Calculated properties

pristine Ru(0001), reaction Ru(EtCp)2 → C14H17Ru* + H* (by C-H scission; Ru(EtCp)2 = bis(ethylcyclopentadienyl)ruthenium) at a full inhibitor layer of CF3COOH (bound by CF3COOH → C2O2F3* + ½ H2; 6.3 per nm²), less one molecule per cell,, supercell area of 1.57 nm² by r2SCAN+rVV10 (remark: the inhibitors move aside, over an unknown barrier) -> reacting C-H distance at the transition state 1.73 Å, reacting H-Ru distance at the transition state 1.98 Å, reacting C-Ru distance at the transition state 2.41 Å
pristine Cu(111), reaction RuCp2 → C10H9Ru* + H* (by C-H scission; RuCp2 = bis(cyclopentadienyl)ruthenium) at a full inhibitor layer of acetylacetone (enol) (bound by Hacac → C5H7O2* + ½ H2; 2.7 per nm²), less one molecule per cell,, supercell area of 1.48 nm² by r2SCAN+rVV10 (remark: the inhibitors move aside, over an unknown barrier) -> reacting C-H distance at the transition state 1.69 Å, reacting H-Cu distance at the transition state 1.65 Å, reacting C-Cu distance at the transition state 2.00 Å
pristine W(110), reaction AlMe3 → C3H8Al* + H* (by C-H scission; AlMe3 = trimethylaluminium) at a full inhibitor layer of (dimethylamino)trimethylsilane (bound by SiMe3(NMe2) → SiC5H14N* + ½ H2; 2.0 per nm²), supercell area of 1.48 nm² by r2SCAN+rVV10 (remark: other bonds change too) -> reacting C-H distance at the transition state 1.36 Å, reacting H-W distance at the transition state 2.22 Å, reacting C-W distance at the transition state 2.25 Å